Calculated properties

According to PBEsol at r2SCAN's lattice, Si on As's site next to a vacancy of As in zinc-blende GaAs [F-43m] (charge +2, Cs symmetry) has a mean distance from Si to 4 Ga neighbours (for the defect's Si, 64-site cell, one k-point) of 2.366 Å. At the PBEsol at r2SCAN's lattice level, Si on Sb's site next to a vacancy of Sb in zinc-blende GaSb [F-43m] (charge 0, C1 symmetry) shows a mean distance from Si to 4 Ga neighbours (for the defect's Si, 64-site cell, one k-point) of 2.426 Å.